DFT results

Formula & Symmetry & Functional & Result & experiment \\
\hline
Cs3InCl4 (cesium indium chloride) & Cmcm & r2SCAN+rVV10 & EFG V_zz (In) -2.11 ×10²¹ V/m²; η_Q(In) 0.26; magnitude of the In quadrupole coupling constant 39.4 MHz; highest ν_NQR(In) 6.54 MHz & - \\
C9H14Cl2OTi & P21 & r2SCAN+rVV10 & ΔE_hull 184 meV/atom; crystal binding energy relative to isolated atoms 4.51 eV per atom; D_calc 1.61 g/cm3 & - \\
CrVO3 (chromium vanadium oxide) & P1 & r2SCAN+U shifted to the HSE06 gap & calculated energy difference ΔE (absorption onset minus band gap) 0.00 eV; energy at which direct absorption first reaches 10 per micrometre 3.24 eV; absorption coefficient at 589 nm from direct transitions 0.00 per μm; ideal solar cell efficiency η (thickness L = 0.5 μm, direct absorption) 9.3 % & - \\
Zr5Ga2C3 & R-3m & r2SCAN meta-GGA & ⟨V_Bader⟩(Zr) 13.5 Å³; ⟨V_Bader⟩(Ga) 25.4 Å³; ⟨V_Bader⟩(C) 14.7 Å³ & - \\
churchite-(Y) (YPO4·2H2O) & - & r2SCAN+rVV10 & rigidity modulus 31.2 GPa; modulus of elasticity 83.0 GPa; Poisson ratio (ν) 0.33; D_calc 3.21 g/cm3; bulk modulus −V(∂P/∂V) 77.3 GPa; universal anisotropy index A^U 1.6 & density = 3.05 g/cm³ (weinschenkite, gypsum type, calculated from X-ray cell, pure artificial material) \\
C18H28N2O9 & C2 & r2SCAN with spin–orbit coupling & r2SCAN band gap with spin-orbit coupling 4.54 eV & - \\
TiTaNi4 & P4/mmm & r2SCAN meta-GGA & magnitude of the Ta quadrupole coupling constant 441 MHz; highest ν_NQR(Ta) 94.5 MHz & - \\
K2NaPuO5 (potassium sodium plutonium oxide) & Immm & r2SCAN+U & ΔE_hull 80 meV/atom; D_calc 4.55 g/cm3 & - \\
YMn2PaO8 & C2 & r2SCAN+U & magnetic polarization J 0.51 T & - \\
intermetallic FeCoNiAl & F-43m & r2SCAN meta-GGA & average volume per atom 11.7 Å³/atom & - \\
AgAuF6 (silver gold fluoride) & P312 & r2SCAN meta-GGA & energy separation between the two highest valence bands 0.06 eV & - \\
KCuAm2S4 (potassium copper americium sulfide) & Cmcm & r2SCAN meta-GGA & DOS at the Fermi level (SOC included) 0.82 per eV per atom & - \\
intermetallic CrPd6Pt2 & P-1 & r2SCAN meta-GGA & DOS at the Fermi level (SOC included) 1.35 per eV per atom & - \\
CaPt3Si2 (calcium platinum silicide) & C2/m & r2SCAN meta-GGA & ε_2 at 0.5 eV excluding the intraband (Drude) term 58; ε_2 at 0.75 eV excluding the intraband (Drude) term 57; ε_2 at 1 eV excluding the intraband (Drude) term 39; ε_2 at 1.25 eV excluding the intraband (Drude) term 30; ε_2 at 1.5 eV excluding the intraband (Drude) term 27; ε_2 at 2 eV excluding the intraband (Drude) term 17 & - \\
Bi2TeS2 & R3m & r2SCAN+rVV10 shifted to the HSE06 gap & static refractive index n(0) 3.97; ε_inf 15.7; n at 589 nm 5.12; double refraction at long wavelengths 0.305; birefringence value (Δn) at λ = 589 nm 0.655; energy at which direct absorption first reaches 1 per micrometre 1.30 eV & - \\
MgB9N & R-3m & r2SCAN meta-GGA & electron effective mass m* 0.45 m₀ & - \\